{"compound": "tetragonal Ta2CrB2(201) slab", "space_group": "P4/mbm, No. 127", "system": "nonmagnetic calculation", "method": "r2SCAN", "work function [eV]": 4.6}